Computed values

diamond cubic silicon, vanadium interstitial, q = +2, S = 3/2, without phonon–carrier scattering, n_def = 1×10²⁰ cm⁻³ by r²SCAN + T-matrix and Boltzmann transport (remark: this method missed its lab check on dopants that give free carriers; leaves out scattering by the defect's spin or reorientation) → lattice thermal conductivity at 300 K (free paths limited by boundaries to 20 nm) 13.6 W/(m K), lattice thermal conductivity at 300 K (free paths limited by boundaries to 100 nm) 27.7 W/(m K), lattice thermal conductivity at 300 K (free paths limited by boundaries to 1000 nm) 49.1 W/(m K)
amorphous In2O3, In atom (bonded to 5 O; to 6 O without the defect; 2.65 Å from the defect) at an O vacancy holding one H (charge +1; as H on metal; the missing O was bonded to 3 In; nearest metals In at 2.3 Å, In at 2.7 Å, In at 2.8 Å, In at 2.8 Å and In at 3.6 Å) by r2SCAN (remark: such values missed their lab check, which had only other elements; a learned potential made the glass) → quadrupole coupling C_Q of ¹¹⁵In 298 MHz, field-gradient asymmetry η 0.44
oxygen vacancy in amorphous In–Ga–Zn–O (In:Ga:Zn = 2:1:2), EF at the CBM, referenced to ½O₂ by HSE06 (remark: a learned potential made the glass; not checked against measurements; some of its traps are shallow in r2SCAN, and may ionise in a larger cell) → standard deviation over sites of the formation energy (charge 0) 0.36 eV
unsupported (101) nanosheet comprising 7 cationic layers of orthorhombic Pca21-HfO₂, uncapped clean surfaces, c-axis polar by one-shot HSE06 on r²SCAN+rVV10 orbitals and geometries (remark: not checked against measurements; it may have no barrier to the lower form; only metastable; the k-mesh can miss a band edge) → ionisation energy (polarization's positive face) 5.21 eV, ionisation energy (polarization's negative face) 7.51 eV, electron affinity (polarization's positive face) 1.62 eV, electron affinity (polarization's negative face) 3.92 eV, computed band gap (counting any surface states) 3.59 eV
rutile TiO2 with 2 Al for Ti and 1 O vacancy in 16 formula units, lowest arrangement found, (101) film at +1% biaxial strain, space group P1, the ideal rutile cell's axes by PBEsol on r²SCAN+rVV10 geometries (remark: this method missed its lab check; the rutile cell can't hold a distortion that may lower it; for one orientation of the dopants) → optical permittivity along a 6.13, optical permittivity along b 6.16, optical permittivity along c 7.63
Al(111) + 14.5 N/nm² (adsorbed on the bare surface), A = 0.83 nm² per surface cell by r²SCAN+rVV10 (remark: a rebuilt layer, which a real surface needn't reach; this method missed its lab check on level shifts) → work function 3.77 eV, change in work function from the unmodified surface -0.42 eV
a-InGaZnO (In:Ga:Zn = 4:2:3), O atom (bonded to 2 In and 1 Zn; 3.39 Å from the defect) at interstitial H (charge -1; as H on metal; nearest metals In at 2.0 Å, In at 2.0 Å, In at 2.3 Å, Zn at 3.0 Å and Zn at 3.0 Å) by LAK on r²SCAN geometries (remark: such values missed their lab check; a learned potential made the glass; usually not the lowest form at this charge; includes a lasting rearrangement of the glass) → quadrupole coupling C_Q of ¹⁷O 5.37 MHz
gas-phase SiH⁺ production via e⁻ + SiH(NiPr₂) → SiH⁺ + NiPr₂ + 2e⁻ by B2GP-PLYP-D3(BJ)//ωB97X-D3(BJ) (remark: not checked against measurements) → thermochemical threshold energy at 0 K 11.90 eV
CuAu-I ordered In₀.₅Ga₀.₅As (P4̄m2), Cᵢ migration, an ordered alloy, path: the lowest for long-range travel within one plane, charge +2 by r2SCAN (remark: a rival form or path lies close; not checked against measurements) → migration barrier at a hydrostatic volume change of -1.5% 0.975 eV, migration barrier at a hydrostatic volume change of +1.5% 0.931 eV, migration barrier at -2% biaxial strain in the (001) plane 0.913 eV, migration barrier at +2% biaxial strain in the (001) plane 0.997 eV, migration barrier at -1% strain under uniaxial stress along [100] of the tetragonal cell in the most favourable orientation 0.898 eV, migration barrier at +1% strain under uniaxial stress along [100] of the tetragonal cell in the most favourable orientation 0.920 eV
pristine Mo(110) compared to a-SiO₂ with a surface OH density of 4.1 per nm², initial uptake of MoOCl4 after the inhibitor 3-hexyne (100 Pa; a full layer wherever it stays), under 10 Pa of precursor by transition-state theory on r²SCAN+rVV10 (no better than guessing on published processes) (remark: this method missed its lab check on sticking probabilities; first steps on ideal surfaces, not a film's selectivity; one patch of a glass that a learned potential made; the slab has a lower form; this approach missed its lab check on selectivity; uptake on Mo(110) is rough) → log10 of the uptake rate on Mo(110) over that on SiO2 (250 °C) 1.2, log10 of the uptake rate on Mo(110) over that on SiO2 (400 °C) 1.7
single Li adatom on free-standing pristine monolayer h-BN under 6% biaxial tensile strain by r²SCAN+rVV10 (remark: this method missed its lab check) → binding energy (at its deepest site, against the free atom, positive if bound) 0.17 eV, energy relative to the free atom (at the transition state for passing through) 3.72 eV, energy relative to bulk Li (at its deepest site) 1.45 eV, energy relative to bulk Li (at the transition state for passing through) 5.34 eV
clean Si(001) 2×1, reaction Sb (adatom) + Si (top layer) → Sb (top layer) + Si (adatom) (incorporation of an adatom), lateral cell area of 2.36 nm² by r²SCAN+rVV10 (remark: not checked against measurements) → incorporation energy (negative if favourable) -0.30 eV
zinc-blende gallium arsenide (F4̄3m), Hᵢ–C_As pair, charge 0, C3v symmetry, local vibrational mode: the 2nd highest of 4, a bend or wag of H across its bond to C, 2-fold degenerate by r2SCAN → isotope shift of the harmonic wavenumber (¹³C in place of ¹²C at the defect's C) -5.4 cm-1
gas-phase dissociation Si(NH2)(NMe2)2 → Si(NH2)(NMe2) + NMe2 by B2GP-PLYP-D3(BJ)//ωB97X-D3(BJ) (remark: not checked against measurements) → bond dissociation energy at 0 K 1.87 eV
Ru in place of one Cu atom 4.1 Å below the Cu(111) surface by RPBE on rescaled rev-vdW-DF2 geometries (remark: the same calculation in rev-vdW-DF2 missed its lab check on pure metals) → substitution energy (Ru taken from solid Ru, Cu returned to solid Cu) 0.92 eV
hydrogen loss from adsorbed NH₂ (NH₂* → NH* + H*) on the Mo/Si-terminated (110) slab of tetragonal MoSi₂ by r²SCAN+rVV10//rev-vdW-DF2 (remark: not checked against measurements) → reaction energy (each species adsorbed separately) -0.28 eV
wurtzite zinc oxide, Bi_Zn, charge +3, atom: Zn with 3 O at 1.90 to 1.91 Å, 5.3 Å from the defect by r²SCAN ΔSCF (remark: such values missed their lab check, which had only other elements) → core-level Zn 2p binding-energy shift (relative to the perfect crystal) 1.65 eV, initial-state part of the Zn 2p shift (relative to the perfect crystal) 1.82 eV, final-state (screening) part of the Zn 2p shift (relative to the perfect crystal) -0.17 eV
gaseous TeI⁺, triplet, cation of: tellurium monoiodide by PBE0-D3(BJ)//ωB97X-D3(BJ) (remark: the singlet is spin-contaminated, so the true gap is probably about twice this) → electronic energy of the singlet relative to the triplet 0.26 eV
HCOO adsorbed on Ir(211), lateral cell area: 1.09 nm² by RPBE//rev-vdW-DF2 (remark: lies above a mixture of thinner and denser layers in rev-vdW-DF2) → mean formation energy per adsorbate (6.4 per nm², against H2O(g), CH4(g) and H2(g)) 2.06 eV
additional O atom in a-Ta₂N, single supercell, highest TS on the easiest percolation path, d(Ta) = 1.92, 1.97, 2.03 Å, w/o ZPE by RPBE on rescaled r²SCAN geometries (remark: not checked against measurements; for H in metallic glasses such barriers are mostly above the measured ones; a learned potential made the glass) → activation energy of permeation (per atom, from triplet O2 gas) -1.43 eV
the gas-phase dissociative ionization e⁻ + BH2(NH2) → BH2 + NH2⁺ + 2 e⁻ by ωB97M-V//ωB97X-D3(BJ) (remark: not checked against measurements) → thermochemical threshold energy at 0 K 17.22 eV
gas-phase reaction B(vinyl)Cl2 → BHCl2 + C2H2 by transition-state theory on r²SCAN-D4//PBE0-D3(BJ) (remark: not checked against measurements) → log10 of the high-pressure rate constant in s⁻¹ (200 °C) -14.5, log10 of the high-pressure rate constant in s⁻¹ (300 °C) -9.7, log10 of the high-pressure rate constant in s⁻¹ (400 °C) -6.2
Ru(0001)-(1×1)-H with H in all fcc hollows, reacted RuO4 (turned into HO4Ru (with H from the slab, on Ru)), 0.99 nm⁻² coverage by r²SCAN on r²SCAN+rVV10 geometries (remark: other products may be lower) → work function with the adsorbate 5.69 eV
SnO₂:P (P42/mnm, 6.25% of the Sn sublattice, [P] = 1.7×10²¹ cm⁻³), without spin-orbit coupling, periodic arrangement of neutral dopant atoms, undoped bulk r2SCAN cell dimensions by HSE06 on r²SCAN geometries (remark: not checked against measurements; the Fermi level is uncertain) → Fermi level above the conduction band edge 1.706 eV
4H-SiC (P63mc), B on Si's site next to interstitial F, 4H polytype, charge 0, on the Si site with 4 C at 1.89 to 1.90 Å, atom: B with 1 F at 1.52 Å and 3 C at 1.67 to 1.72 Å, part of the defect by r2SCAN → Bader charge of B (ground state) 1.87 e
La-Au-Sn compound LaAuSn (P6₃mc), structure optimized with r2SCAN by HSE06 + Boltzmann transport with a constant mean free path (remark: the same calculation in r2SCAN missed its lab check; its Fermi surface is small, so slight doping could change this greatly) → ordinary weak-field Hall coefficient at 295 K (negative if electron-like) (field along a) -46.9 ×10⁻¹⁰ m³/C, ordinary weak-field Hall coefficient at 295 K (negative if electron-like) (field along c) 158 ×10⁻¹⁰ m³/C, ordinary weak-field Hall coefficient at 295 K (negative if electron-like) (averaged over directions) 21.5 ×10⁻¹⁰ m³/C
single Cu adatom on monolayer MoS2 under 1.5% of biaxial tension by HSE06//r²SCAN+rVV10 (remark: the same calculation in r2SCAN+rVV10 missed its lab check on barriers) → hopping diffusion barrier in the easiest direction 0.323 eV
isolated neutral Ar–Rb diatomic system, state: lowest found, ratio: interaction energy / unscreened nuclear repulsion energy by scalar-relativistic r²SCAN (remark: not checked against measurements) → screening function (0.2 Å apart) 0.252, screening function (0.25 Å apart) 0.193, screening function (0.3 Å apart) 0.151, screening function (0.35 Å apart) 0.122, screening function (0.4 Å apart) 0.101, screening function (0.45 Å apart) 0.0818
Mn at the coincidence interface of Rh(111) with Ti-terminated TiN(111), substituting on the most compressed Rh site, one solute atom per 1.00 nm², matched at 16:13 surface cells, rotated by 13.9°, TiN strained by -0.4% and -0.4% by r2SCAN (remark: not checked against measurements; an idealized interface, with no sites tried inside the TiN) → segregation energy from a substitutional site in bulk Rh (negative if bound) 0.04 eV
α-cristobalite SiO2(101) with 4.9 single silanols per nm², Cl atom (in Cl2HHfSe; bonded to Hf; one of 2 alike) of the adsorbed product of the step O-HfCl3* + H2Se → O-HfCl2(SeH)* + HCl (earlier: HfCl4 binds at O-H and loses Cl as HCl), coverage 0.61 per nm² by PBEsol ΔSCF on r²SCAN+rVV10 geometries (remark: not checked against measurements; the product may have lower forms) → core-level Cl 2p3/2 binding-energy shift (relative to Cl bonded to Hf in gaseous HfCl4) -1.47 eV
tantalum antimonide Ta₅Sb₄ (I4/m), structure optimized with r2SCAN by r²SCAN + SOC + Boltzmann transport with a constant mean free path (remark: the same calculation in r2SCAN missed its lab check; a component's sign depends on the scattering that is assumed) → ordinary weak-field Hall coefficient at 295 K (negative if electron-like) (field along a) 1.40 ×10⁻¹⁰ m³/C, ordinary weak-field Hall coefficient at 295 K (negative if electron-like) (field along c) -14.4 ×10⁻¹⁰ m³/C, ordinary weak-field Hall coefficient at 295 K (negative if electron-like) (averaged over directions) -3.87 ×10⁻¹⁰ m³/C
amorphous In-Ga-Zn oxide (In:Ga:Zn = 2:1:3), O atom (bonded to 2 In and 1 Zn; to 3 In and 1 Zn without the defect; 3.72 Å from the defect) at interstitial H (charge -1; as a hydroxyl; nearest metals Zn at 2.4 Å, Zn at 2.6 Å, In at 2.7 Å, In at 2.7 Å and Zn at 2.8 Å) by r2SCAN (remark: not checked against measurements; a learned potential made the glass; it may ionize in a larger cell; metals trap two of the electrons, and in HSE06 such forms are almost never as stable as charge +1; includes a lasting rearrangement of the glass; without the cell's charged background, about 0.2 eV higher per unit of positive charge; with the core hole its sign may differ) → initial-state O 1s binding-energy shift (relative to its element's mean in the defect-free film) -0.36 eV, initial-state O 1s binding-energy shift (relative to the same atom without the defect) -0.32 eV